DFT (r2SCAN) run on YMgCo2Ge2 [P-3m1] finished: Curie–Weiss temperature = 129 K
r2SCAN with HSE06 band edges run on β-Li₃TaO₄ [C2/c], Ta_Li, on the 8f position with (x, y, z) = (0.04, 0.1, 0.13) (remark: further charges may be stable) finished: (-3/-4) defect level below the bottom of the conduction band = 0.32 eV